According to r²SCAN, Cu2MgGeTe4 (space group I-4) has a Voigt–Reuss–Hill shear modulus of 21.59 GPa, an isotropic Young's modulus in the Voigt–Reuss–Hill (VRH) scheme of 56.54 GPa, a stiffness matrix element C11 of 67.65 GPa, a stiffness matrix element C12 of 39.57 GPa and a stiffness matrix element C13 of 40.28 GPa.

According to PBEsol, LiMgSeCl (space group R3m) (remark: without LO-TO splitting) has an ω_max(Γ) of 354 cm⁻¹.

At the HSE06 level, Rb₂PoBr₆ (space group I4/m) (remark: without LO-TO splitting) shows an ω_max(Γ) of 175 cm⁻¹.

At the PBEsol level, Hf4AlP (space group I422) shows a frequency of the lowest Γ-point optical mode (negative values denote imaginary frequencies) of 96.64 cm⁻¹, a phonon contribution to the basal-plane electrical resistivity at 300 K of 39.16 μΩ cm, a phonon resistivity ρph parallel to c at T = 300 K of 23.97 μΩ cm, an electron-phonon interaction constant lambda of 0.238 and a mean free path of electrons at 300 K of 8.273 nm.

At the PBEsol level, BaSrAu4Ag2Zn4 (space group C2/m) (at 3 GPa) shows a near-Fermi-level density of states (DOS, window half-width ≈ 0.4 eV) of 0.349 states/eV per atom.

According to PBEsol, ScAlPAs (space group P3m1) has an atomic volume of 24.1 A^3/atom.

At the WC level, zinc blende Si₀.₅Ge₀.₅ ((111) biaxial strain, ε = +1.5%) shows a calculated energy band gap of 0.38 eV. Experimentally, Si0.5Ge0.5 (alloy, amorphous) has an optical gap of 1.45 eV (film, hydrogenated a-Si,Ge:H, about 50 at.% Ge, glow discharge, Tauc plot).

At the PET-OMat-S (machine-learned potential) level, SrGa₂P₂ (space group R-3m) (remark: without LO-TO splitting) shows an ω_max(Γ) of 307 cm⁻¹.

According to rev-vdW-DF2, Ti4PAsBi2 (space group P2/m) has an atomic volume of 20.0 A^3/atom.

At the LDA level, CaZrSiGeO7 (space group P1) (remark: doubtful: it includes the strain energy of another functional's geometry) shows a formation energy per atom of -3.08 eV/atom.

At the LDA level, ordered W₀.₅Mo₀.₅Al (space group Pm) (fixed WMoNi₂ cell) shows a calculated energy band gap of 0.00 eV.

At the optPBE-vdW level, NaH₄WNS₄ (space group I-4) shows a frequency of the lowest Γ-point optical mode (negative values denote imaginary frequencies) of -81.63 cm⁻¹.

At the r²SCAN+D3(BJ) level, LiO₈ (space group Cm) (sheared by +1.5% between the [010] and [100] axes) shows a near-Fermi-level density of states (DOS, window half-width ≈ 0.2 eV) of 0.282 states/eV per atom.

According to EAM (force field), Cu₂Au₂Ag (space group C2/c) ((001) biaxial strain, ε = -0.75%) (remark: without LO-TO splitting) has an ω_max(Γ) of 199 cm⁻¹.

At the MACE-MPA-0 (machine-learned potential) level, La₂OTeS (space group Ima2) shows a Voigt–Reuss–Hill shear modulus of 16.90 GPa, an isotropic Young's modulus in the Voigt–Reuss–Hill (VRH) scheme of 46.61 GPa, a Γ-point frequency of the computational cell's topmost phonon branch of 413.7 cm⁻¹, a ΔH_mix relative to La₂OS₂ (Ibam) and La₂OTe₂ (Ibam) of 57.64 meV atom⁻¹, a νH of 0.379 and a polycrystalline longitudinal sound velocity of 3.825 km/s.

At the HSE06 level, Ta₂CuPdAl₂ (space group C2/m) shows a frequency of the lowest Γ-point optical mode (negative values denote imaginary frequencies) of 76.37 cm⁻¹.